DFT results

When a (100) slab of sulvanite-type copper tantalum sulfide (P4̄3m) (half a layer of Cu termination above 2 S) is calculated with r2SCAN, the surface energy per unit area is 0.49 J/m^2.

We ran r2SCAN on a (100) slab of Pd₂As (Cmc2₁) (Pd₂As termination above Pd₂As) and found that its surface energy per unit area is 1.07 J/m^2.

When a (110) slab of chalcopyrite Ga₀.₅Al₀.₅P (GaAlP₂ termination above GaAlP₂) is calculated with r2SCAN, the surface energy per unit area is 0.98 J/m^2.

We ran r2SCAN on the (001) surface of Pt2Al (Pnma) (ending in Pt over Al) and found that its surface energy per unit area is 1.79 J/m^2.

We ran r²SCAN+U on a (110) slab of CrTiTaO₆ (P4₂nm) (3 O termination above Cr₂Ti₂Ta₂O₆) and found that its surface energy per unit area is 1.13 J/m^2.

We ran r2SCAN on a (110) slab of Ag₂MnGeS₄ (I4̄) (half a layer of AgMn termination above S) and found that its surface energy per unit area is 0.59 J/m^2.

When the (111) surface of Heusler Co2NbAl (Fm-3m) (ending in half a plane of Al over Co) is calculated with r2SCAN, the surface energy per unit area is 2.99 J/m^2.

We ran r²SCAN+rVV10 on a (101̄) slab of Er(OH)₂Cl (P2₁/m) (Cl (out of OCl) termination above Er, O (out of OCl) and H) and found that its surface energy per unit area is 0.85 J/m^2.

When a (101) slab of CoPdP (P4/nmm) (Pd termination above Co) is calculated with r2SCAN, the surface energy per unit area is 1.51 J/m^2.

When a (101̄1) slab of Y₃Pd₄ (R3̄) (half a layer of Pd termination above Pd and Y) is calculated with r2SCAN, the surface energy per unit area is 1.40 J/m^2.

We ran r²SCAN+U on the (100) surface of In2VO5 (Pna21) (ending in 2 O over InV) and found that its surface energy per unit area is 1.19 J/m^2.

We ran r2SCAN on a (110) slab of hafnium oxysulfide (P2₁3) (S termination above HfOS) and found that its surface energy per unit area is 1.01 J/m^2.

We ran r2SCAN on a (010) slab of Y₃Pt₂Si₂ (Cmcm) (2 Y (out of Y₂Pt) termination above Pt (out of Y₂Pt) and 2 Si) and found that its surface energy per unit area is 1.48 J/m^2.

When the (001) surface of BaCu(PO4)F (P212121) (ending in BaO over O) is calculated with r2SCAN, the surface energy per unit area is 0.71 J/m^2.

We ran r2SCAN on a (100) slab of BaCa₂(CO₃)₂F₂ (Cmcm) (half a layer of BaF₂ termination above CaO) and found that its surface energy per unit area is 0.76 J/m^2.

When a (001) slab of tetragonal platinum monosulfide (half a layer of Pt termination above S) is calculated with r2SCAN, the surface energy per unit area is 1.26 J/m^2.

We ran r2SCAN on a (101) slab of Ti₂Mo₂Ru (I4/mmm) (Ti termination above Mo) and found that its surface energy per unit area is 3.22 J/m^2.

We ran r2SCAN on the (10-11) surface of Zr5Sn3P (P63/mcm) (ending in half a plane of Zr2P over ZrSn) and found that its surface energy per unit area is 1.62 J/m^2.

When the (201) surface of YB2C (Pbam) (ending in B over B and Y) is calculated with r2SCAN, the surface energy per unit area is 1.68 J/m^2.

We ran r²SCAN+U on a (110) slab of β-nickel diarsenate (C2/m) (2 O termination above Ni) and found that its surface energy per unit area is 0.65 J/m^2.

We ran r²SCAN+rVV10 on a (011) slab of Ba₃SiS₅ (Pnma) (S termination above Ba) and found that its surface energy per unit area is 0.56 J/m^2.

We ran r²SCAN+rVV10 on a (112) slab of CaBiS₂F (P4/nmm) (S (out of CaS) termination above Bi, half a layer of F, S, Ca (out of CaS) and CaS) and found that its surface energy per unit area is 0.62 J/m^2.

We ran r2SCAN on a (110) slab of Ni₅O₆ (C2/m) (O termination above Ni) and found that its surface energy per unit area is 1.39 J/m^2.

When a (001) slab of Cu₂GaF₆ (Pnnm) (Cu termination above 2 F) is calculated with r2SCAN, the surface energy per unit area is 0.51 J/m^2.

When a (010) slab of FeV₃O₈ (Cm) (FeV₃O₈ termination above FeV₃O₈) is calculated with r²SCAN+U, the surface energy per unit area is 0.75 J/m^2.

When a (010) slab of Ca₆Se₅S (C2/m) (Ca₂Se₂ termination above Ca₂SeS) is calculated with r²SCAN+rVV10, the surface energy per unit area is 1.01 J/m^2.

When a (110) slab of Sc₂GeO₅ (C2/c) (O termination above 2 O) is calculated with r2SCAN, the surface energy per unit area is 1.41 J/m^2.

We ran r2SCAN on a (011) slab of Ir₃B₂ (Imma) (half a layer of Ir termination above IrB) and found that its surface energy per unit area is 2.69 J/m^2.

We ran r2SCAN on a (0001) slab of SrRu₂O₆ (P6₃/mcm) (half a layer of Sr termination above 3 O) and found that its surface energy per unit area is 0.87 J/m^2.

When a (201̄) slab of Nb₂PdSe₂S₄ (C2/m) (S termination above Se) is calculated with r²SCAN+rVV10, the surface energy per unit area is 0.20 J/m^2.

We ran r2SCAN on a (100) slab of TmPtAl (Pnma) (Tm termination above Al) and found that its surface energy per unit area is 1.55 J/m^2.

We ran r2SCAN on the (100) surface of LaCoGe3 (I4mm) (ending in LaCoGe3 over LaCoGe3) and found that its surface energy per unit area is 1.06 J/m^2.